Computed values

We ran transition-state theory on HSE06-D3(BJ)//r2SCAN+rVV10 with a ωB97M-V cluster correction on the etch step (*N)2(*NH)Si(CH3) + HF(g) → (*N)2SiF(CH3)···*NH2 (HF adding across the Si-N back bond (to *NH)) on β-Si3N4(0001) slab capped with 6.0 NH2/nm² and 6.0 NH/nm² (1.50 nm² supercell) (remark: r2SCAN+rVV10 missed its lab check on barriers; a higher saddle may lie on the way) and found that its common logarithm of the rate in s⁻¹ per empty site for crossing the barrier from the gas at 1 Torr and 250 °C is -5.7, its common logarithm of the rate in s⁻¹ per empty site for crossing the barrier from the gas at 1 Torr and 600 °C is -2.5, its log base 10 of the per-second reaction rate constant of the adsorbed species at 25 °C is -13.8, its log base 10 of the per-second reaction rate constant of the adsorbed species at 250 °C is -2.5 and its log base 10 of the per-second reaction rate constant of the adsorbed species at 600 °C is 3.5. When an O(i) center in bixbyite In2O3 (space group Ia-3) (charge -1, spin 1/2, about C1 symmetry, nucleus: O with 4 In at 2.14 to 2.21 Å, 2.67 Å from the atom with the most spin) is calculated with HSE (remark: this charge is never the stable one), the ¹⁷O isotropic hyperfine coupling constant is -9.83 MHz, the ¹⁷O dipolar hyperfine coupling T (A∥ = a_iso + 2T) is -7.84 MHz, the ¹⁷O quadrupole coupling constant is 1.42 MHz, the asymmetry parameter η is 0.63, the N↑ − N↓ in the atom's Voronoi cell is 0.042 electrons and the s-orbital spin population in the atom's PAW sphere is 0.002 electrons.